| Crystal | Symmetry | Method | CIE L* | Redness (a*) | CIE 1976 b* coordinate | C* |
|---|---|---|---|---|---|---|
| ZrNiSi2 | Immm | DFT (r2SCAN) | 76 | 1 | 1 | 1 |
| Ba2Pt4Zn5 | Fmmm | DFT (r2SCAN) | 79 | -1 | 6 | 6 |
| Sc3MgPd2 | P4/mmm | DFT (r2SCAN) | 75 | 1 | 16 | 16 |
| EuIn2P2 | P63/mmc | r2SCAN+rVV10 | 66 | -1 | -10 | 10 |